Computed values

We ran r²SCAN with HSE06 band edges on As at an interstitial site in rutile stannic oxide (P42/mnm) (remark: a lower state may be missing) and found that its highest stable charge is 5 e and its lowest stable charge is 0.00 e.
When the reaction Si-O + HF → Si-F + H-O of one molecule with one Si-O bond in amorphous Si40O70 cell representing SiOₓ at x = 1.75 (at one 1.63 Å bond picked for a low product, with the attacked Si bonded to 4 O, and the leaving O to 2 Si at an angle of 139° to the bond) is calculated with PBE0-D3(BJ) on r²SCAN+rVV10 geometries (remark: barely checked against measurements; the glass is a bond-switching model; probably about 0.2 eV too low, to judge by coupled cluster on molecules), the transition-state energy (relative to the free gas and the empty glass) is 0.90 eV and the activation barrier (from the molecule's lowest state beside the bond) is 1.29 eV.
We ran HSE06 on nitrogen substituting for oxygen in amorphous Ga2O3 (at an O site originally bonded to Ga at 1.83 Å, Ga at 1.91 Å, Ga at 1.92 Å) (remark: a learned potential made the glass; not checked against measurements, and a related check on crystals missed; a single hole may be bound too weakly; one site in one model) and found that its effective correlation energy U is 0.69 eV.
We ran HSE06 on r²SCAN+rVV10 geometries on layered hexagonal (held flat) AlN with Gd on 41.7% of the cation sites (stress-free, one quasi-random Al28Gd20N48 cell) (remark: not checked against measurements) and found that its energy relative to the wurtzite phase is 190.1 meV per formula unit.
When a free pair of neutral strontium and xenon atoms (lowest electronic state found, relative to the separate atoms) is calculated with scalar-relativistic MP2 (remark: not checked against measurements), the interaction energy (4 Å apart) is 0.051 eV and the interaction energy (4.4 Å apart) is 0.000 eV.
When a nitrogen vacancy point defect sitting on the 180° wall between polar domains, wall plane (21-30), in AlN with the wurtzite (B4) structure (an IDB* with a kink every 2½ cells, whose step moves those kinks, charge +1, one defect per 123 Å² of wall) is calculated with r²SCAN on r²SCAN+rVV10 geometries (remark: not checked against measurements; uncorrected for its images' field, which can attract the wall), the binding energy to the wall (positive if they attract) is 0.229 eV and the size of its energy difference between the two domains is 0.000 eV.
We ran rev-vdW-DF2 on CH3N(C)CH2 adsorbed on Mo(110) and found that its shortest bond from adsorbate C to surface Mo is 2.05 Å, its shortest bond from adsorbate N to surface Mo is 2.16 Å, its shortest bond from adsorbate H to surface Mo is 2.16 Å, its longest C-N bond length within the adsorbate is 1.47 Å and its longest C-H bond length within the adsorbate is 1.14 Å.
We ran r²SCAN+rVV10//rev-vdW-DF2 on the elementary step CH3CH2CO* + * → CH3CHCO* + H* on Co(0001) (remark: not checked against measurements) and found that its reaction energy (each species adsorbed separately) is 0.12 eV.
We ran r2SCAN on interstitial F next to interstitial F in InGaZnO4 (P2/m) (Ga and Zn ordered in rows, charge 0, on the O site with 2 Ga at 1.89 to 1.90 Å and 2 Zn at 1.99 to 2.34 Å) (remark: such values missed their lab check, which had only other elements) and found that its initial-state Ga 2p binding-energy shift from the perfect crystal (one atom 2.1 Å from the defect's centre, the lower in value of 2 sorts there) is -0.16 eV, its initial-state Ga 2p binding-energy shift from the perfect crystal (one atom 2.1 Å from the defect's centre, the higher in value of 2 sorts there) is 0.15 eV, its initial-state Zn 2p binding-energy shift from the perfect crystal (one atom 2.3 Å from the defect's centre) is 0.22 eV, its initial-state Zn 2p binding-energy shift from the perfect crystal (one atom 2.6 Å from the defect's centre) is 0.17 eV, its initial-state In 3d binding-energy shift from the perfect crystal (one atom 3.4 Å from the defect's centre) is 0.20 eV and its initial-state Zn 2p binding-energy shift from the perfect crystal (one atom 3.5 Å from the defect's centre) is -0.08 eV.
We ran HISS on hydrogen interstitial (H_i) in a-In-Ga-Zn-O with In:Ga:Zn = 10:1:1 (remark: a learned potential made the glass; not checked against measurements) and found that its standard deviation over samples of the transition level (+1/-1, between each charge's most stable site, counting only the hydride at -1) is 0.12 eV.
We ran r²SCAN with semicore states on an O atom (bonded to 2 In and 1 Zn at 1.90 to 2.12 Å) in amorphous In-Zn-O with In:Zn = 2:1 (defect-free, quenched sample 2) (remark: such values missed their lab check; a learned potential made the glass) and found that its quadrupole coupling C_Q of ¹⁷O is 2.62 MHz.
When OH-functionalized 4H-SiC(0001) with one group on each top-layer Si atom (0.98 nm² cell) is calculated with HSE06-D3(BJ)//r²SCAN+rVV10 (remark: on the hexagonally stacked one of this polytype's two terraces), the highest occupied level of the slab (relative to vacuum) is -6.28 eV and the lowest unoccupied level of the slab (relative to vacuum) is -2.91 eV.
We ran optB88-vdW//rev-vdW-DF2 on the reaction Ru(chd)(CO)2* → Ru(chd)(CO)* + CO* on Ru(10-11) (chd: 1,3-cyclohexadiene) (remark: this method puts whole depositions too far uphill) and found that its reaction energy (each species adsorbed separately) is -0.47 eV.
We ran r²SCAN on HSE06 geometries on Fe on Ga's site next to a vacancy of Ga in wurtzite GaN (P63mc) (charge -2, spin 3, about C1 symmetry, nucleus: Ga with 4 N at 1.92 to 1.96 Å, 5.54 Å from the atom with the most spin) (remark: the isotropic part lacks core polarization; in a test radical the isotropic part was over 25% off the all-electron value) and found that its isotropic ⁶⁹Ga hyperfine coupling a is -17.3 MHz and its axial ⁶⁹Ga hyperfine coupling b (A∥ = a + 2b) is -0.10 MHz.
When a vacancy of As in zinc-blende GaAs (F-43m) (charge +1, atom: As with 4 Ga at 2.40 to 2.49 Å, 4.0 Å from the defect) is calculated with HSE06 ΔSCF on r²SCAN geometries (remark: such values missed their lab check; one k-point can split like atoms by about 0.3 eV), the core-level As 3d binding-energy shift (relative to the perfect crystal) is 0.38 eV.
When the ligand transfer O* + SF4 → O-SF3* + F*, which hands F to a top Al atom (originally bonded to 3 O) on bare amorphous Al2O3 (1.11 nm² cell) is calculated with r²SCAN+rVV10 (remark: one patch of a glass that a learned potential made), the length of the new F-Al bond in the product is 1.66 Å and the length of the new S-O bond in the product is 1.72 Å.